Computed values

single Ru adatom on Ta(110) with 0.25 ML Ir substituted into the top layer | r²SCAN+rVV10 (remark: this method missed its lab check on metal adatoms; the added element's arrangement is assumed) | atomic adsorption energy with respect to the isolated atom (negative means binding): -6.302 eV
single Co adatom on Cu(100) with 0.25 ML Si substituted into the top layer | RPBE (remark: the same calculation in r2SCAN+rVV10 missed its lab check on metal adatoms; the adatom is metastable, as it's lower once it enters or rearranges the surface; the added element's arrangement is assumed) | atomic adsorption energy with respect to the isolated atom (negative means binding): -2.919 eV
single Ru adatom on Mo(110) with 0.25 ML Sn substituted into the top layer | RPBE (remark: the same calculation in r2SCAN+rVV10 missed its lab check on metal adatoms; the added element's arrangement is assumed) | atomic adsorption energy with respect to the isolated atom (negative means binding): -4.921 eV
a single Sn adatom on graphene | DFT (PBEsol) (remark: the same calculation in r2SCAN+rVV10 missed its lab check on metal adatoms) | atomic adsorption energy with respect to the isolated atom (negative means binding): -0.456 eV
a single Ru adatom on one layer of pseudomorphic Au on Ru(0001) | RPBE (remark: the same calculation in r2SCAN+rVV10 missed its lab check on metal adatoms; the added element's arrangement is assumed) | atomic adsorption energy with respect to the isolated atom (negative means binding): -2.237 eV
Re adatom on W(110) | r²SCAN+rVV10 (remark: this method missed its lab check on metal adatoms) | atomic adsorption energy with respect to the isolated atom (negative means binding): -7.051 eV
Rh self-adatom on Rh(111) with 25 at.% Zr in the outermost layer | RPBE (remark: the same calculation in r2SCAN+rVV10 missed its lab check on metal adatoms; the added element's arrangement is assumed) | atomic adsorption energy with respect to the isolated atom (negative means binding): -4.126 eV
a single Rh adatom on bare GaN(10-10) | HSE06+D3(BJ)//r²SCAN+rVV10 (remark: the same calculation in r2SCAN+rVV10 missed its lab check on metal adatoms) | atomic adsorption energy with respect to the isolated atom (negative means binding): -2.839 eV
adsorbed H monomer on the clean (001) surface of beta-Mo2N | r²SCAN+rVV10 (remark: not checked against measurements; the slab's magnetism may be an artefact) | atomic adsorption energy with respect to the isolated atom (negative means binding): -2.823 eV
single Zn atom adsorbed on clean TiN(100) | r²SCAN+rVV10 (remark: this method missed its lab check on metal adatoms; the program warned about an electronic state) | atomic adsorption energy with respect to the isolated atom (negative means binding): -0.450 eV
F adatom on Ir(111) | r²SCAN+rVV10 (remark: not checked against measurements) | atomic adsorption energy with respect to the isolated atom (negative means binding): -3.435 eV
a single Cu adatom on Co(0001) with a quarter monolayer of S | r²SCAN+rVV10 (remark: this method missed its lab check on metal adatoms; the added element's arrangement is assumed) | atomic adsorption energy with respect to the isolated atom (negative means binding): -3.890 eV
a single Ru adatom on Ti(0001) under 3% of biaxial tension | r²SCAN+rVV10 (remark: this method missed its lab check on metal adatoms) | atomic adsorption energy with respect to the isolated atom (negative means binding): -6.388 eV
a single Pt adatom on Pt(111) with a quarter monolayer of O | DFT (PBEsol) (remark: the same calculation in r2SCAN+rVV10 missed its lab check on metal adatoms; the adatom is metastable, as it's lower once it enters or rearranges the surface; the added element's arrangement is assumed) | atomic adsorption energy with respect to the isolated atom (negative means binding): -4.526 eV
a single Rh adatom on bare AlN(10-10) | HSE06+D3(BJ)//r²SCAN+rVV10 (remark: the same calculation in r2SCAN+rVV10 missed its lab check on metal adatoms) | atomic adsorption energy with respect to the isolated atom (negative means binding): -3.187 eV
a single Mo adatom on Au(111) | RPBE (remark: the same calculation in r2SCAN+rVV10 missed its lab check on metal adatoms) | atomic adsorption energy with respect to the isolated atom (negative means binding): -2.026 eV
single Pd adatom on the Pd(100) surface | r²SCAN+rVV10 (remark: this method missed its lab check on metal adatoms; the slab's magnetism may be an artefact) | atomic adsorption energy with respect to the isolated atom (negative means binding): -3.782 eV